Calculated properties

With RPBE ΔSCF on r2SCAN+rVV10 geometries, we obtain for a surface Ni atom (bonded to 4 Si, and to Si of the adsorbate; level with the adsorbate-free surface's top heavy atom) beside reacted SiCl2 (split into ClSi (on Ni and Si) and Cl (on Si)) on clean (010)-oriented NiSi surface (Pnma convention, b shorter than a and c) (adsorption density 0.89 nm⁻²) (remark: its lab check passed, but had no case like this; the thin slab distorts; the surface is metastable, as it has a lower form; its calibration, in a metal, may not carry over; other products may be lower) a core-level Ni 2p3/2 binding energy (from the Fermi level, calibrated to one measured line) of 853.26 eV.